Crystal & Space group & System & Functional & Remark & Result & measured \\
\hline
RuCoNi & I4mm & Cu substituting for Ni, 1 in 9 & DFT (PBEsol) & - & density of states within about 0.4 eV of the Fermi energy 1.434 states/eV per atom; spin polarization ratio near the Fermi energy -7.96 %; cell spin magnetic moment 10.24 μ_B; largest local spin magnetic moment μ_spin 0.889 μ_B & - \\
SnVSe₄ & C2/m & - & EV93 & - & density of states within about 0.4 eV of the Fermi energy 0.430 states/eV per atom; spin polarization ratio near the Fermi energy 58.94 %; largest local spin magnetic moment μ_spin 1.282 μ_B & - \\
Cu₄YMg & F-43m & point defect V(Y)⁰, 24-atom supercell & rMS-RPBEl & - & density of states within about 0.4 eV of the Fermi energy 0.500 states/eV per atom & - \\
Mn3Ru3ZnP4 & P-6m2 & Se substituting for P (9-fold site), 1 in 12 & DFT (PBEsol) & - & density of states within about 0.4 eV of the Fermi energy 0.662 states/eV per atom; spin polarization ratio near the Fermi energy -4.85 %; cell spin magnetic moment 12.53 μ_B; largest local spin magnetic moment μ_spin 1.493 μ_B & - \\
In₅CoYb & P4/mmm & point defect Sn(In) (12-fold site), 1 out of 20 & DFT (PBEsol) & doubtful: the average over energy may be far from the value at the Fermi level itself, and can even change the other way & density of states within about 0.4 eV of the Fermi energy 1.285 states/eV per atom & - \\
Sc5Pb3 & P63/mcm & Bi substituting for Pb, 1 in 12 & DFT (PBEsol) & - & density of states within about 0.4 eV of the Fermi energy 0.793 states/eV per atom & - \\
AlCo₆Mo & P-6m2 & - & SOGGA & - & density of states within about 0.4 eV of the Fermi energy 1.235 states/eV per atom; spin polarization ratio near the Fermi energy -35.44 %; largest local spin magnetic moment μ_spin 0.989 μ_B & - \\
WTi₂C₂ & R3m & point defect Hf(Ti) (3-fold site), 1 out of 14 & hybrid DFT (HSE06) & - & density of states within about 0.4 eV of the Fermi energy 0.184 states/eV per atom & - \\
hcp Al & P6₃/mmc & point defect Li(Al), 1 out of 36 & DFT (PBEsol) & doubtful & density of states within about 0.4 eV of the Fermi energy 0.381 states/eV per atom & - \\
Pd₆BaSi₄ & P-6m2 & point defect As(Si) (8-fold site), 1 out of 12 & DFT (PBEsol) & - & density of states within about 0.4 eV of the Fermi energy 0.435 states/eV per atom & - \\
In₂SnGeGa₂Te₆ & Amm2 & - & DFT (PBEsol) & - & density of states within about 0.4 eV of the Fermi energy 0.416 states/eV per atom; highest Γ-point phonon frequency of the simulation cell 130.7 cm⁻¹; alloy formation enthalpy from the I4mm parent compounds InGeGaTe₃ and InSnGaTe₃ 4.177 meV per atom & - \\
Al₅Zn₂Ta & C2/m & vanadium dopant on a tantalum site, 1 out of 4 & DFT (PBEsol) & - & density of states within about 0.4 eV of the Fermi energy 0.400 states/eV per atom & - \\
Cr₅B₂P & Fmmm & point defect Sb(Cr) (9-fold site), 1 out of 20 & rSCAN & - & density of states within about 0.4 eV of the Fermi energy 0.927 states/eV per atom & - \\
Mo₂AsS₂ & P-1 & point defect S(As)⁰, 30-atom supercell & DFT-LDA & - & density of states within about 0.4 eV of the Fermi energy 0.348 states/eV per atom & - \\
Pt₅ScP & P4/mmm & point defect Sc(Pt)⁰ (11-fold site), 28-atom supercell & DFT (r2SCAN) & - & density of states within about 0.4 eV of the Fermi energy 0.294 states/eV per atom & - \\
Ti₂CN & P-1 & point defect P(C) (site 1 of 2), 1 out of 6 & HSE12s & - & density of states within about 0.4 eV of the Fermi energy 0.267 states/eV per atom & - \\
Cu₂TaTiGe₄ & P4mm & point defect V(Ta)⁰, 32-atom supercell & mBEEF & - & density of states within about 0.4 eV of the Fermi energy 0.368 states/eV per atom & - \\
ZnMn & P4/mmm & - & SOGGA & - & density of states within about 0.4 eV of the Fermi energy 0.762 states/eV per atom; spin polarization ratio near the Fermi energy -55.11 %; largest local spin magnetic moment μ_spin 3.167 μ_B & Mn0.50Zn0.50 (alloy, β1, CsCl type, Pm-3m): ordered moment = 3.4 μB (for Mn, canted, total Mn moment, neutron diffraction) \\
InCo₂Sc & P4/mmm & - & hybrid DFT (HSE06) & - & density of states within about 0.4 eV of the Fermi energy 0.237 states/eV per atom & - \\
SnFe₃Hf₂ & P6₃/mmc & - & MS-PBEl & - & density of states within about 0.4 eV of the Fermi energy 0.552 states/eV per atom; spin polarization ratio near the Fermi energy -9.21 %; largest local spin magnetic moment μ_spin 1.944 μ_B & - \\
V₃Nb₄TaZr₄N₄ & I4mm & - & DFT (PBEsol) & - & density of states within about 0.4 eV of the Fermi energy 0.785 states/eV per atom; alloy formation enthalpy from the P4mm parent compounds ZrTaNbN and ZrNbVN -1.443 meV per atom & - \\
ZrHf₆C₃N₄ & C2/m & point defect Cᵢ⁰, 42-atom supercell & optB88-vdW & - & density of states within about 0.4 eV of the Fermi energy 0.247 states/eV per atom & - \\
YScAgIn & F-43m & neutral Ag-on-In antisite, 32-atom cell & hybrid DFT (HSE06) & - & density of states within about 0.4 eV of the Fermi energy 0.521 states/eV per atom & - \\
In₂Sc₆O & Fm-3m & point defect V(O)⁰, 36-atom supercell & hybrid DFT (HSE06) & - & density of states within about 0.4 eV of the Fermi energy 0.881 states/eV per atom & - \\